DFT results

Formula  Space group  Case  Functional  Remark  Mean atomic volume [A^3/atom]
In3Al5As3Sb5  R3m  -  vdW-DF2  -  32
Cu3AuAg2Zn8  Pm  at 10 GPa  PET-MAD-S 1.6 (machine-learned potential)  doubtful: the cell's symmetry or starting geometry may have kept it from a lower structure  13
Mn2IrCo2PdGa2  P-4m2  -  DFT (PBEsol)  -  13
MgSc2N  P6_3/mmc  +1.5% biaxial strain in the (0001) plane  MACE-MPA-0 (machine-learned potential)  -  18
Ni2CuAuSe8  C2/m  -  DFT (r2SCAN)  -  21
YRhH6  R-3m  -  DFT (PBEsol)  -  8
NOIF4  I4cm  at 1 GPa  PBEsol+D3(BJ)  -  15
InB3N4  Cm  -  rev-vdW-DF2  -  10
Ti2Mo8AlNi  P-1  -  DFT (PBEsol)  -  15
In5GaSe6  Cm  +1% biaxial strain in the (001) plane  r²SCAN+D3(BJ)  -  29
ordered LaAl0.75In0.25  C2/m  -  PET-OMAD-S (machine-learned potential)  -  26
BaCa2GaO4F  I4/mcm  -  DFT (r2SCAN)  -  14